Calculated properties

Sr4MgZn3Ge4 (#15) by PET-OMat-S (machine-learned potential) => transverse wave speed cT in a polycrystalline solid 2.451 km/s, Debye temperature (elastic) 272.8 K
LuAg4 (#87) by BEEF-vdW => DOS near EF (about ±0.2 eV) 0.363 states/eV per atom
Sc2GaF9 (#164) by BEEF-vdW (remark: doubtful) => reciprocal of the direction-averaged inverse hole effective mass 3.359 m0
AlB2-type BaGa2 (P6/mmm) by PBEsol+SOC (remark: doubtful) => mean Fermi velocity ⟨vF⟩ 3.063 10⁵ m/s
ordered MgSb0.5As1.5 (#36) by mBJ => calculated min. direct gap 1.290 eV
CoNiAl2 (#123) by LDA+SOC => DOS near EF (about ±0.2 eV) 0.584 states/eV per atom
CaAl2 (#166) by r2SCAN => DOS near EF (about ±0.2 eV) 0.388 states/eV per atom
Cu2CdGeS3Se (Cm) by HSE06 => calculated energy band gap 1.5 eV
CaAuGa6 (#123), at 5 GPa by PBEsol => DOS near EF (about ±0.2 eV) 0.236 states/eV per atom
cubic perovskite SrSiO3 by HSE06 => electron effective mass 0.33 m0
VMnIrCo (#47) by LDA => lowest optical phonon frequency at Γ (imaginary shown as negative) 149.4 cm^-1
Ta4Rh (I4/m) by HSEsol => volume per atom 17 Å^3/atom